Computed values

With r2SCAN+rVV10, we obtain for a neutral Si atom on P's site in GaP(001) 2×2 surface under H coverage (one H on each dimer, 1.18 nm² cell) (remark: this method missed its lab check) a segregation energy from the ninth atomic layer to the top atomic layer (a covered site) (negative if favourable) of -0.98 eV, a segregation energy from the ninth atomic layer to the top atomic layer (a threefold site next to one anion) (negative if favourable) of -0.70 eV, a segregation energy from the ninth to the third atomic layer (negative if favourable) of -0.53 eV, a layer-9-to-layer-5 segregation energy, counting atomic layers (negative means favourable) of -0.01 eV and a segregation energy, atomic layer 9 → atomic layer 7 (negative values favor segregation) of -0.07 eV.